Simulation summary

r²SCAN gives C11b WSi₂ with Ta substituted on W sites at the (103)[010] symmetric tilt grain boundary (solute coverage of one atom per 1.00 nm²) (remark: not checked against measurements) an E_seg,min (from a substitutional site in bulk WSi₂, negative if bound) of -0.10 eV.